First-principles data

Within DFT-PBEsol, trigonal HfH (No. 164) is found to have a density of 12.40 g/cm³ and a states at Fermi level of 0.44 per eV per atom.

hexagonal LaNiBiH2 (No. 194) was studied in DFT (r2SCAN), where its density equals 8.78 g/cm³, its energy above competing phases equals 13 meV/atom, its cohesive energy equals 3.72 eV/atom and its states at Fermi level equals 0.11 per eV per atom.

Within DFT-PBE, PtZnGe (F-43m) is found to have a density of 10.26 g/cm³, an energy above competing phases of 30 meV/atom, a cohesive energy of 3.83 eV/atom and a states at Fermi level of 0.52 per eV per atom.

tetragonal LiSrAuBiAs (No. 129) was studied in DFT-PBE, where its density equals 7.64 g/cm³, its energy above competing phases equals 33 meV/atom, its cohesive energy equals 3.03 eV/atom and its states at Fermi level equals 0.17 per eV per atom.

Cs2Rb3AgSb2 (R-3m) was studied in r2SCAN+rVV10, where its density equals 4.34 g/cm³, its energy above competing phases equals -2 meV/atom and its cohesive energy equals 2.14 eV/atom.

Within DFT (r2SCAN), tetragonal LaAgO2 (No. 141) is found to have a density of 6.91 g/cm³, an energy above competing phases of 88 meV/atom and a cohesive energy of 5.42 eV/atom.

orthorhombic YbBr2 (No. 58) was studied in r2SCAN+rVV10, where its density equals 5.80 g/cm³, its energy above competing phases equals 16 meV/atom and its cohesive energy equals 3.90 eV/atom.

In the lab, NiBi3 (Pnma) shows a density of 10.9 g/cm³ (single crystal, X-ray density, X-ray diffraction). Within DFT (r2SCAN), NiBi3 (Pnma) is found to have a density of 10.31 g/cm³, an energy above competing phases of 26 meV/atom, a cohesive energy of 2.85 eV/atom and a states at Fermi level of 0.58 per eV per atom.

Within DFT (r2SCAN), monoclinic Na3Al(PO4)2 (No. 15) is found to have a density of 3.17 g/cm³, an energy above competing phases of -12 meV/atom and a cohesive energy of 5.21 eV/atom.

Within DFT (r2SCAN), cubic CsTaO3 (No. 227) is found to have a density of 7.52 g/cm³, an energy above competing phases of 73 meV/atom and a cohesive energy of 6.22 eV/atom.

In experiments on SiTe2 (phase not stated), the density is 4.39 g/cm³. 1T-SiTe2 (No. 164) was studied in DFT (r2SCAN), where its density equals 5.33 g/cm³, its energy above competing phases equals 151 meV/atom, its cohesive energy equals 3.02 eV/atom and its states at Fermi level equals 0.52 per eV per atom.

Zr2B2C (R-3m) was studied in DFT (r2SCAN), where its density equals 6.28 g/cm³, its energy above competing phases equals 35 meV/atom, its cohesive energy equals 7.28 eV/atom and its states at Fermi level equals 0.09 per eV per atom.

trigonal HgAsO3 (No. 162) was studied in vdW-DF3-opt2, where its density equals 6.70 g/cm³.

Within r2SCAN+D4, trigonal CdIBr (No. 156) is found to have a density of 5.37 g/cm³ and an energy above competing phases of 16 meV/atom.

Within DFT (r2SCAN), Na2(BF4)(BH4) (P3m1) is found to have a density of 1.72 g/cm³, an energy above competing phases of 56 meV/atom and a cohesive energy of 4.01 eV/atom.

Within DFT (r2SCAN), BeAs2 (I41/amd) is found to have a density of 4.67 g/cm³, an energy above competing phases of 20 meV/atom, a cohesive energy of 3.40 eV/atom and a states at Fermi level of 0.01 per eV per atom.

monoclinic Cd3AsSeCl (No. 8) was studied in DFT (r2SCAN), where its density equals 4.99 g/cm³, its energy above competing phases equals 41 meV/atom and its cohesive energy equals 2.29 eV/atom.

ReMnB4 (P-6m2) was studied in DFT-PBE, where its density equals 9.27 g/cm³, its energy above competing phases equals 18 meV/atom, its cohesive energy equals 6.51 eV/atom and its states at Fermi level equals 0.29 per eV per atom.

Within DFT-PBEsol, SrLa3Cd2 (P4/mmm) is found to have a density of 6.41 g/cm³ and a states at Fermi level of 1.11 per eV per atom.

orthorhombic LaRu2CP (No. 63) was studied in DFT (r2SCAN), where its density equals 8.17 g/cm³, its energy above competing phases equals 17 meV/atom, its cohesive energy equals 6.22 eV/atom and its states at Fermi level equals 0.33 per eV per atom.

Within r2SCAN+rVV10, hexagonal CsScCl3 (No. 194) is found to have a density of 3.40 g/cm³, an energy above competing phases of 4 meV/atom and a cohesive energy of 4.16 eV/atom.

Within r2SCAN+rVV10, 2H-LiNbSe2 is found to have a density of 5.95 g/cm³, an energy above competing phases of -33 meV/atom and a cohesive energy of 4.70 eV/atom.

Pb(SCN)Cl (C2/m) was studied in DFT (r2SCAN), where its density equals 4.50 g/cm³ and its cohesive energy equals 4.25 eV/atom.

In the lab, LuPO4 (I41/amd) shows a density of 6.53 g/cm³. zircon-type LuPO4 (I41/amd) was studied in DFT (r2SCAN), where its density equals 6.52 g/cm³, its energy above competing phases equals -177 meV/atom and its cohesive energy equals 6.44 eV/atom.

hexagonal Ra3Sr (No. 194) was studied in DFT (r2SCAN), where its density equals 4.57 g/cm³.

Within DFT (LDA), Na3TlGeO4 (P212121) is found to have a density of 4.66 g/cm³.

triclinic NbOBr2 (No. 2) was studied in r2SCAN+D4, where its density equals 4.79 g/cm³ and its energy above competing phases equals -43 meV/atom.

Within DFT-PBEsol, Mg2TiNiH4 (P4/mmm) is found to have a density of 3.58 g/cm³ and a states at Fermi level of 0.19 per eV per atom.

In experiments on KN3 (I4/mcm), the density is 2.038 g/cm³. KN3 (C2/m) was studied in r2SCAN+rVV10, where its density equals 2.12 g/cm³, its energy above competing phases equals 24 meV/atom and its cohesive energy equals 4.05 eV/atom.

Within DFT-PBEsol, trigonal ordered NbSe0.5S1.5 (No. 164) is found to have a density of 5.20 g/cm³ and a states at Fermi level of 0.50 per eV per atom.

tetragonal CaIrGeH (No. 129) was studied in DFT (r2SCAN), where its density equals 7.88 g/cm³, its energy above competing phases equals 40 meV/atom, its cohesive energy equals 4.55 eV/atom and its states at Fermi level equals 0.18 per eV per atom.

Na5SiP3 (C2/m) was studied in DFT (r2SCAN), where its density equals 2.08 g/cm³, its energy above competing phases equals 29 meV/atom and its cohesive energy equals 2.76 eV/atom.